Simulation summary

Within GGA-PBEsol, KNbO3 in Pm-3m is found to have a lattice constant a of 3.986 Å, a crystallographic density D_x of 4.719 g cm⁻³, an average nearest-neighbour interatomic distance of 2.158 Å, a shortest K–neighbor distance in the first coordination shell of 2.819 Å and a longest K bond length in the first coordination shell of 2.819 Å. Measurements on it find a = 4.02 Å (perovskite, cubic perovskite cell) and a density of 4.634 g/cm³ (cubic perovskite, calculated from crystal structure).
A nanosheet of SnMoS4 was studied in GGA-PBE, where its lattice constant a equals 3.346 Å, its b-axis lattice constant equals 6.312 Å, its average nearest-neighbour interatomic distance equals 2.459 Å and its thickness t measured between outermost atomic centres equals 3.139 Å.
ordered GeS0.25Se0.75 in Pm was studied in rVV10, where its lattice constant a equals 4.509 Å, its b-axis lattice constant equals 3.888 Å, its c-axis length equals 11.14 Å, its crystallographic density D_x equals 4.759 g cm⁻³, its average nearest-neighbour interatomic distance equals 2.568 Å and its lattice angle β of the conventional cell equals 90.42 °.
ordered Ta0.5Nb0.5N in P-3m1 (ε_biax = +1.2% in the (0001) plane) was studied in GGA-PBE, where its lattice constant a equals 3.011 Å, its c-axis length equals 11.14 Å, its crystallographic density D_x equals 11.47 g cm⁻³, its average nearest-neighbour interatomic distance equals 2.222 Å, its shortest Nb–neighbor distance in the first coordination shell equals 2.222 Å and its longest Nb bond length in the first coordination shell equals 2.235 Å.
Ge2FeVO6 in C2/c was studied in PBE+U, where its lattice constant a equals 9.992 Å, its b-axis lattice constant equals 9.300 Å, its c-axis length equals 5.265 Å and its lattice angle β of the conventional cell equals 101.8 °.
Pb4SnS4Te in R3m was studied in GGA-PBEsol, where its lattice constant a equals 4.228 Å, its c-axis length equals 51.69 Å, its crystallographic density D_x equals 7.491 g cm⁻³, its average nearest-neighbour interatomic distance equals 2.952 Å, its shortest S–neighbor distance in the first coordination shell equals 2.876 Å and its longest S bond length in the first coordination shell equals 2.980 Å.
Within GGA-PBE, Na6SbBi in P-6m2 (ε_[1-100] = -0.5%, uniaxial) is found to have a lattice constant a of 5.407 Å, a c-axis length of 9.652 Å, a crystallographic density D_x of 3.173 g cm⁻³, an average nearest-neighbour interatomic distance of 3.153 Å, a shortest Na–neighbor distance in the first coordination shell of 3.122 Å and a longest Na bond length in the first coordination shell of 3.541 Å.
LiMnRhF6 in P42nm was studied in PBE+U, where its lattice constant a equals 4.818 Å and its c-axis length equals 9.570 Å.